Simulation summary

MeOH adsorbed on bare W(110), coverage 0.88 per nm², intact | r²SCAN+rVV10 | surface deformation energy 0.10 eV | adsorbate contribution to the deformation energy 0.03 eV | interaction term of the adsorption energy, with adsorbate and surface in their deformed geometries -1.18 eV | non-local dispersion part of the adsorption energy -0.24 eV | change in vibrational zero-point energy (ZPE) due to adsorption 0.05 eV | maximum harmonic frequency of the adsorbate 3659 cm⁻¹
AlMe2(OiPr) adsorbed on α-quartz SiO2(0001) with 9.7 geminal silanols per nm², coverage 0.70 per nm², intact | r²SCAN+rVV10 | surface deformation energy 0.58 eV | adsorbate contribution to the deformation energy 0.51 eV | interaction term of the adsorption energy, with adsorbate and surface in their deformed geometries -2.66 eV | non-local dispersion part of the adsorption energy -0.41 eV
NF3/β-Si3N4(0001) adsorption system with site densities of 6.0 per nm² for NH2 and 6.0 per nm² for NH, intact molecule, surface coverage 0.67 nm^-2 | r²SCAN+rVV10 | surface deformation energy 0.00 eV | adsorbate contribution to the deformation energy 0.01 eV | interaction term of the adsorption energy, with adsorbate and surface in their deformed geometries -0.32 eV | non-local dispersion part of the adsorption energy -0.18 eV | change in vibrational zero-point energy (ZPE) due to adsorption 0.02 eV | maximum harmonic frequency of the adsorbate 1006 cm⁻¹
SiF2 adsorbed on monolayer MoS2 (freestanding), intact molecule, surface coverage 0.72 nm^-2 | r²SCAN+rVV10 | surface deformation energy 0.00 eV | adsorbate contribution to the deformation energy 0.00 eV | interaction term of the adsorption energy, with adsorbate and surface in their deformed geometries -0.36 eV | non-local dispersion part of the adsorption energy -0.18 eV | change in vibrational zero-point energy (ZPE) due to adsorption 0.02 eV | maximum harmonic frequency of the adsorbate 828 cm⁻¹
RuO4(ads) on clean Rh(111), intact molecule, surface coverage 1.01 nm^-2 | r²SCAN+rVV10 (remark: partly dissociated, with a bond stretched by over 18%; at best metastable, as a reacted form is lower in r2SCAN+rVV10) | surface deformation energy 0.47 eV | adsorbate contribution to the deformation energy 7.23 eV | interaction term of the adsorption energy, with adsorbate and surface in their deformed geometries -11.26 eV | non-local dispersion part of the adsorption energy -0.59 eV | change in vibrational zero-point energy (ZPE) due to adsorption -0.03 eV | maximum harmonic frequency of the adsorbate 969 cm⁻¹
Mo(NMe2)4 adsorbed on diamond(100)-(2×1), with one H on each dimer atom, intact molecule, surface coverage 0.99 nm^-2 | r²SCAN+rVV10 | surface deformation energy 0.00 eV | adsorbate contribution to the deformation energy 0.00 eV | interaction term of the adsorption energy, with adsorbate and surface in their deformed geometries -0.59 eV | non-local dispersion part of the adsorption energy -0.53 eV
MoCl5 adsorbed on Si(100)-(2×1), with one OH and one H on each dimer, and every OH on the same side of the row, coverage 0.85 per nm², intact | r²SCAN+rVV10 (remark: the gap nearly closes, so it's sensitive to the cell and method) | surface deformation energy 0.31 eV | adsorbate contribution to the deformation energy 0.54 eV | interaction term of the adsorption energy, with adsorbate and surface in their deformed geometries -2.25 eV | non-local dispersion part of the adsorption energy -0.49 eV | change in vibrational zero-point energy (ZPE) due to adsorption 0.01 eV | maximum harmonic frequency of the adsorbate 401 cm⁻¹
CH4 adsorbed on clean Ge(100)-(2×2), primitive cell, buckled dimers, intact molecule, surface coverage 0.78 nm^-2 | r²SCAN+rVV10 | surface deformation energy 0.00 eV | adsorbate contribution to the deformation energy 0.00 eV | interaction term of the adsorption energy, with adsorbate and surface in their deformed geometries -0.18 eV | non-local dispersion part of the adsorption energy -0.10 eV | change in vibrational zero-point energy (ZPE) due to adsorption 0.01 eV | maximum harmonic frequency of the adsorbate 3133 cm⁻¹
N2 adsorbed on bare Ru(0001), coverage 0.99 per nm², intact | r²SCAN+rVV10 | surface deformation energy 0.11 eV | adsorbate contribution to the deformation energy 0.02 eV | interaction term of the adsorption energy, with adsorbate and surface in their deformed geometries -0.95 eV | non-local dispersion part of the adsorption energy -0.15 eV | change in vibrational zero-point energy (ZPE) due to adsorption 0.06 eV | maximum harmonic frequency of the adsorbate 2205 cm⁻¹
Si(nPr)Cl3 adsorbed on hydroxylated α-Al2O3(0001), with 15.3 bridging OH per nm², intact molecule, surface coverage 0.73 nm^-2 | r²SCAN+rVV10 | surface deformation energy 0.03 eV | adsorbate contribution to the deformation energy 0.02 eV | interaction term of the adsorption energy, with adsorbate and surface in their deformed geometries -0.74 eV | non-local dispersion part of the adsorption energy -0.42 eV
HfCp(NMe2)3 adsorbed on bare rutile TiO2(110), intact molecule, surface coverage 0.87 nm^-2 | r²SCAN+rVV10 (remark: at best metastable, as a reacted form is lower in r2SCAN+rVV10) | surface deformation energy 1.06 eV | adsorbate contribution to the deformation energy 1.11 eV | interaction term of the adsorption energy, with adsorbate and surface in their deformed geometries -3.49 eV | non-local dispersion part of the adsorption energy -0.90 eV
NO(ads) on clean Cu(111), intact molecule, surface coverage 1.14 nm^-2 | r²SCAN+rVV10 | surface deformation energy 0.07 eV | adsorbate contribution to the deformation energy 0.14 eV | interaction term of the adsorption energy, with adsorbate and surface in their deformed geometries -1.50 eV | non-local dispersion part of the adsorption energy -0.16 eV | change in vibrational zero-point energy (ZPE) due to adsorption 0.04 eV | maximum harmonic frequency of the adsorbate 1487 cm⁻¹
Al(NMe2)3 adsorbed on bare Mo(110), intact molecule, surface coverage 0.89 nm^-2 | r²SCAN+rVV10 | surface deformation energy 0.31 eV | adsorbate contribution to the deformation energy 1.54 eV | interaction term of the adsorption energy, with adsorbate and surface in their deformed geometries -5.32 eV | non-local dispersion part of the adsorption energy -1.10 eV
WF6 on bare C-type (bixbyite) In2O3(111), intact molecule, surface coverage 0.56 nm^-2 | r²SCAN+rVV10 (remark: at best metastable, as a reacted form is lower in r2SCAN+rVV10) | surface deformation energy 1.59 eV | adsorbate contribution to the deformation energy 4.09 eV | interaction term of the adsorption energy, with adsorbate and surface in their deformed geometries -7.72 eV | non-local dispersion part of the adsorption energy -0.42 eV
HCl adsorbed on bare TaC(100), coverage 0.78 per nm², intact | r²SCAN+rVV10 (remark: at best metastable, as a reacted form is lower in r2SCAN+rVV10) | surface deformation energy 0.00 eV | adsorbate contribution to the deformation energy 0.04 eV | interaction term of the adsorption energy, with adsorbate and surface in their deformed geometries -0.41 eV | non-local dispersion part of the adsorption energy -0.12 eV | change in vibrational zero-point energy (ZPE) due to adsorption 0.02 eV | maximum harmonic frequency of the adsorbate 2196 cm⁻¹
Zr(NMe2)4 adsorbed on bare CoSi2(111), ending in a Si-Co-Si trilayer, coverage 0.91 per nm², intact | r²SCAN+rVV10 | surface deformation energy 0.27 eV | adsorbate contribution to the deformation energy 2.92 eV | interaction term of the adsorption energy, with adsorbate and surface in their deformed geometries -7.35 eV | non-local dispersion part of the adsorption energy -1.24 eV